Calculated properties

1. Ba2C2Cl (space group C2/c): DFT (r2SCAN) (remark: doubtful: the average over energy may be far from the value at the Fermi level itself, and can even change the other way) DOS within ~0.4 eV of EF 0.362 states/eV per atom
2. Fe3As (space group Pm-3m): DFT-LDA (remark: doubtful) mean atomic volume 11 Å^3/atom